r²SCAN+rVV10 predicts that the etch step (*O)2Si(CH3)2 + HF(g) + HF(g) → (*O)SiF(CH3)2 + *OH + HF(g) (HF breaking the Si-O back bond, with a second HF as the proton's relay) on a-SiO2 surface at a coverage of 4.1 Si-CH3 nm⁻² (1.45 nm² slab cell, reaction at the Si with starting bonds of 1.64 and 1.65 Å to O and 1.84 and 1.85 Å to C, of which the 1.65 Å one is cleaved) (remark: may include the release of crowding strain; one patch of a glass that a learned potential made; one site of one small amorphous model) has an E_HOMO of the reacted slab (E_vac = 0, any gas product removed) of -7.33 eV, a lowest unoccupied eigenvalue of the reacted slab, referenced to the vacuum level, with no gas-phase products present of -1.29 eV and a shift in the out-of-plane dipole per cell relative to the pre-step surface (positive toward vacuum, after reaction and loss of any volatile product) of -0.14 e Å.

r²SCAN+rVV10 predicts that the reaction SiHCl3(g) → SiCl3* + H* (dissociative adsorption; SiCl3 goes to the Si rest atom and H to the Si adatom) at an adatom and the nearest rest atom (bare Si and bare Si) on clean Si(111)-2×2 with adatoms (simulation box cross-sectional area: 1.54 nm2) (remark: its k-points omit Γ, so the gap may be too wide) has a vacuum-referenced highest occupied level of the unreacted slab of -5.12 eV and a lowest unoccupied eigenvalue of the slab prior to the step (E_vac = 0) of -4.34 eV.